| Formula | Case | Functional | Remark | Transition-state energy relative to the isolated neutral dangling bond and gas-phase NH$_3$ [eV] |
|---|---|---|---|---|
| near-interface Ga dangling bond backed by three N, SiO$_2$ on the polar faces of Al$_{0.25}$Ga$_{0.75}$N | 0.6 Å into the Al0.25Ga0.75N from interface 1, the metal face, (0001), of Al0.25Ga0.75N against SiO2, total charge 0, reaction: among the atoms of Ga• + NH3, a step that breaks N-H and forms Ga-H | r2SCAN+rVV10 | one path at one site in one model; a more direct path may be much lower; not checked against measurements | -0.16 |
| As dangling bond (backed by one Al, one Ga and one In) near the interface of Al$_2$O$_3$ on As-terminated In$_{0.5}$Ga$_{0.5}$As(001) | 1.1 Å into the In0.5Ga0.5As from interface 1, the upper As-terminated (001) face of In0.5Ga0.5As against Al2O3, total charge 0, reaction: among the atoms of As• + NH3, a step that breaks As-As and N-H and forms As-H and As-N | HSE06 hybrid DFT | one path at one site in one model; a more direct path may be much lower; an end point may not be fully relaxed; not checked against measurements | 1.00 |